DFT results

r2SCAN ΔSCF on r2SCAN+rVV10 geometries run on amorphous SiO2 with 4.1 Si-CH3 per nm², C atom (in C4F5; bonded to 3 C) of reacted hexafluorobutadiene (split into C5H3F5 (with CH3 from the slab, with no bond to the surface) and F (on Si)), coverage 0.69 per nm² (remark: its lab check passed, but had no case like this; one small patch, and a learned potential made the glass; other products may be lower) finished: C 1s core-level binding energy (CLBE, from the surface's pre-adsorption vacuum level, aligned to one measured peak) = 291.45 eV